Co4Hf2Si3Ge (space group Amm2) / r2SCAN / mean bond length at the Ge site for 5-fold coordination 2.301 angstrom
PbGeSn2Se3Te (space group Amm2) / r²SCAN+rVV10 / mean bond length at the Ge site for 5-fold coordination 2.844 angstrom
La2Zn6SiGe (space group Amm2) / r2SCAN / mean bond length at the Ge site for 5-fold coordination 2.592 angstrom